DFT results

When a Ga dangling bond (backed by two As and one O) near the interface of Al2O3 on Ga-terminated GaAs(001) (0.8 Å into the GaAs from interface 1, the upper cation-terminated (001) face of GaAs against Al2O3, total charge 0, reaction: Ga-H + H′2 → Ga-H′ + HH′) is calculated with r2SCAN (remark: one path at one site in one model; not checked against measurements), the EFS relative to isolated neutral passivated site + H2(g) is 0.66 eV.

When an N dangling bond (backed by two Si) near the interface of Si3N4 on the polar faces of GaN (2.4 Å into the amorphous Si3N4 from interface 2, the N face, (000-1), of GaN against Si3N4, total charge 0, reaction: N-H + H′2 → N-H′ + HH′) is calculated with HSE06 (remark: one path at one site in one model; an end point may not be fully relaxed; not checked against measurements), the EFS relative to isolated neutral passivated site + H2(g) is 0.43 eV.